{"compound": "V4MnCo3", "space_group": "Im-3m", "system": "(321) surface", "method": "r2SCAN meta-GGA", "surface energy [J/m²]": 3.0}
{"compound": "NiAl2SiO6(0001) surface", "space_group": "R3, rhombohedral", "method": "r2SCAN meta-GGA", "surface energy [J/m²]": 1.8}
{"compound": "Fe5SiB2(111) surface", "space_group": "I4/mcm, tetragonal", "method": "r2SCAN meta-GGA", "surface energy [J/m²]": 2.5}
{"compound": "K2Mg2Al2(OH)F11(110) surface", "space_group": "P212121, orthorhombic", "method": "r2SCAN meta-GGA", "surface energy [J/m²]": 0.7}
{"compound": "La13Gd3O23(01-11) surface", "space_group": "P3m1, trigonal", "method": "r2SCAN meta-GGA", "surface energy [J/m²]": 0.8}
{"compound": "VRh", "space_group": "P4/mmm", "system": "(101) surface", "method": "r2SCAN meta-GGA", "surface energy [J/m²]": 2.5}
{"compound": "TcAs3", "space_group": "Pnma", "system": "(100) surface", "method": "r2SCAN meta-GGA", "surface energy [J/m²]": 0.9}
{"compound": "Mg3Sb2S(10-12) surface", "space_group": "P-6m2, hexagonal", "method": "r2SCAN+rVV10", "surface energy [J/m²]": 0.4}
{"compound": "BaZnGe", "space_group": "P63/mmc", "system": "(10-13) surface", "method": "r2SCAN meta-GGA", "surface energy [J/m²]": 0.8}
{"compound": "MgSn2Sb2", "space_group": "R-3m", "system": "(01-15) surface", "method": "r2SCAN+rVV10", "surface energy [J/m²]": 0.5}
{"compound": "NiAs-type RhBi(10-10) surface", "method": "r2SCAN meta-GGA", "surface energy [J/m²]": 0.8}
{"compound": "Zn2GeS4(001) surface", "space_group": "I-4, tetragonal", "method": "r2SCAN meta-GGA", "surface energy [J/m²]": 0.6}
{"compound": "VAsO5(110) surface", "space_group": "P1, triclinic", "method": "r2SCAN meta-GGA", "remark": "may be polar", "surface energy [J/m²]": 0.2}
{"compound": "Y6Fe2Ga(110) surface", "space_group": "Immm, orthorhombic", "method": "r2SCAN meta-GGA", "surface energy [J/m²]": 1.1}
{"compound": "Cs4(CN)I3(114) surface", "space_group": "Cm, monoclinic", "method": "r2SCAN meta-GGA", "surface energy [J/m²]": 0.1}
{"compound": "ZrMn4Si2", "space_group": "P42/mnm", "system": "(210) surface", "method": "r2SCAN meta-GGA", "surface energy [J/m²]": 2.0}